Simulation summary

Crystal; Symmetry; Method; Remark; Energy of mixing from AgAuS and AgAuSe in the P21/m structure [meV/atom]
monoclinic Ag4Au4Se3S; Cm, no. 8; HSE06; doubtful: the cell and its end members may not have kept one structure; 2.165